crystal  system  functional  remark  ¹⁷O quadrupolar coupling constant C_Q [MHz]
amorphous InGaZnO4 of low density (5.24 g/cm³)  O atom (bonded to 1 In, 1 Ga and 2 Zn at 1.87 to 2.38 Å), defect-free, quenched sample 7  HSE06 on r²SCAN geometries  such values missed their lab check; a learned potential made the glass  -2.32